Computed values

HgAsP, (11-20) film, about 9 Å thick (on the ordered crystal's own axes), with Bi for the outermost P by r²SCAN -> electron affinity 4.06 eV
Mg$_4$NbRh$_5$ in P4/mmm, (110) facet, 8.8 Å film by r²SCAN+D3(BJ) -> E$_{surf}$ 2.14 J/m2
Ca$_2$Pt$_3$CuGa$_4$ in P$\bar{4}$m2, neutral $\mathrm{V_{Ga}}$ (site 1 of 3), 30-atom cell by r²SCAN -> average DOS within approximately ±0.4 eV of the Fermi level 0.446 states/eV per atom
Hf$_3$Si$_2$ in P4/mbm, $\mathrm{Ni_{Hf}}$ (4-fold site), 1 in 18 by HSE -> average DOS within approximately ±0.4 eV of the Fermi level 0.480 states/eV per atom
CaTi$_2$Ga$_4$ in I4/mmm, neutral $\mathrm{Ga_{i}}$, 28-atom cell by r²SCAN -> displacement d$_{max}$ of the most displaced host atom 0.927 Å
Sr$_2$Mn$_3$As$_2$O$_2$ in I4/mmm, (100) facet, 3.9 Å film by GGA-PBEsol (remark: doubtful) -> average DOS within approximately ±0.2 eV of the Fermi level 0.547 states/eV per atom
Hf$_3$S$_3$Se$_2$Te in R3 by HSE06+D3 -> calculated direct band gap 2.026 eV
Pt$_2$Co$_4$Ni$_3$IrAl$_{10}$ in Cm by MACE-MPA-0 (machine-learned potential) -> θ$_D$ from the mean sound velocity 400.5 K
MnCoPtGa in F$\bar{4}$3m, (110) facet, 4.2 Å film by HSE -> workfunction 4.40 eV
KBiSeTe in R3m by HSE -> calculated largest spacing between adjacent energy levels near the Fermi level 1.730 eV, calculated occupied-unoccupied gap 1.730 eV
CuBiSeTe in R$\bar{3}$m by TM -> hole effective mass (harmonic mean over directions) 0.234 m₀
Bi$_2$SbGaTe$_6$, isolated sheet by LDA -> ionization energy 5.34 eV
URh2Ge2 in P4/nmm by rVV10 (remark: not the ground state) -> net magnetic moment μ 0.44 Bohr magnetons per atom
chalcopyrite silver indium selenide, $\mathrm{Ir_{Ag}}$, 1 in 8 by GGA-PBEsol (remark: doubtful: the moment doesn't fit the electron count, so bands are partly filled on this k-mesh) -> net spin magnetic moment per cell 0.815 μB, maximum spin magnetic moment on a single atom 0.342 μB
PtAg in P$\bar{3}$m1, (0001) facet, 9.5 Å film by LDA -> workfunction 5.16 eV
Ca$_3$Ag$_2$Zn in Cmmm, neutral $\mathrm{V_{Ag}}$, 24-atom cell by GGA-PBEsol -> average DOS within approximately ±0.4 eV of the Fermi level 0.720 states/eV per atom